1. amorphous SiO2 surface model (OH coverage = 4.1 nm⁻²), band of the O-H stretch of weakly hydrogen-bonded OH bonded to Si (one mode per cell) at the reacting site before the step O-H* + HfCl4 → O-HfCl3* + HCl, 1.5 nm² per periodic cell: r2SCAN+rVV10 (remark: such values missed their lab check in r2SCAN+rVV10; one small patch, and a learned potential made the glass; rough for a hydrogen-bonded group) anharmonic wavenumber (Morse estimate) 3546 cm-1